HSE06 predicts that a neutral Ir vacancy (site 1 of 3) in Ir5In3 in Cmmm (32-atom cell, In-rich) (remark: doubtful: it includes the strain energy of another functional's geometry) has an energy of formation of 0.9 eV.
SCAN+rVV10 predicts that tetragonal AlCoIrPt(110) surface in P4mm, no. 99 (7.8 Å film) has an average DOS within approximately ±0.2 eV of the Fermi level of 0.634 states/eV per atom, an electron spin polarization in an energy window around E$_F$ of -40.43 % and a largest single-site spin moment (m$_{max}$) of 2.115 μ_B.
PBEsol predicts that tetragonal Ca$_2$InNi$_4$Si$_3$ in P$\bar{4}$m2, no. 115 has an average DOS within approximately ±0.4 eV of the Fermi level of 0.593 states/eV per atom.
r2SCAN+SOC gives the (11-20) surface of Zr2TaC2N in P3m1 (8.1 Å film) an average DOS within approximately ±0.2 eV of the Fermi level of 0.354 states/eV per atom.
r²SCAN gives Va$_{\mathrm{Zr}}^{×}$ (site 1 of 2) in orthorhombic N$_4$YZr$_3$ in Cmmm, no. 65 (32-atom cell) an average DOS within approximately ±0.4 eV of the Fermi level of 0.224 states/eV per atom.
r²SCAN gives Pt$_{\mathrm{Co}}$ (site 1 of 3) in orthorhombic Co$_5$Ni$_3$ in Cmmm, no. 65 (1 in 20) an average DOS within approximately ±0.4 eV of the Fermi level of 0.853 states/eV per atom, an electron spin polarization in an energy window around E$_F$ of -68.73 %, a total magnetic moment per cell of 44.16 μ_B and a largest single-site spin moment (m$_{max}$) of 1.996 μ_B.
PBEsol+D3(BJ) gives CaAu2GeS2Se2 in C2 a harmonic mean of the directional hole effective masses of 0.688 m_0.
vdW-DF-C09 predicts that a film, in (100) orientation, of Ni$_2$SnY$_2$ (about 7 Å thick (on the ordered crystal's own axes)) has a WF of 2.6 eV.
PET-OMat-S (machine-learned potential) predicts that NaPdO6I in P312 has a V/N of 14 Å3/atom.
r²SCAN predicts that a neutral Al vacancy in FeAl2B2 in P4/mbm (40-atom cell, from the pure elements) (remark: doubtful: it includes the strain energy of another functional's geometry) has an energy of formation of 2.9 eV.
OFR2 gives a neutral Ga vacancy in GaAl4P4As in I-4 (40-atom cell) a total magnetic moment per cell of 3 μ_B and a largest single-site spin moment (m$_{max}$) of 0.261 μ_B.
PET-OMAD-S (machine-learned potential) predicts that orthorhombic NbRh$_5$(100) surface in Cmmm, no. 65 (5.7 Å film) has a surface energy per unit area of 2.7 J/m2.